Calculated properties

free-standing ZrO₂ slab (parent phase: monoclinic P21/c, orientation: (001), cation layers: 4), F substituted for O at 2 F per O, 2 O replaced per 27 Å² on each face
functional: one-shot HSE06 on r²SCAN+rVV10 orbitals and geometries
remark: not checked against measurements; the k-mesh can miss a band edge
electron affinity from the bulk CBM, averaged over both surfaces: 4.76 eV

free-standing Hf₀.₅Zr₀.₅O₂ slab (parent phase: monoclinic P21/c, orientation: (001), cation layers: 8), Hf and Zr on alternating planes, each surface covered with 2 H₂O per 27 Å² cell
functional: r²SCAN+rVV10
remark: not checked against measurements; sensitive to the arrangement of H; the k-mesh can miss a band edge
electron affinity (EA) from the bulk conduction band minimum, higher-vacuum-level face: 2.16 eV
depth of the bulk conduction band minimum below vacuum on the lower-vacuum-level side: 1.85 eV

freestanding (011)-oriented HfO₂ thin film 8 cation layers thick, cut from the ferroelectric orthorhombic Pca2_1 phase, polar axis along c, under -3% biaxial strain, clean surfaces
functional: r²SCAN+rVV10
remark: not checked against measurements; it may have no barrier to the lower form; only metastable; the k-mesh can miss a band edge
electron affinity from the bulk CBM at the positive polar surface: 1.65 eV
electron affinity (EA) based on the bulk conduction band edge, on the face with negative polarisation charge: 3.18 eV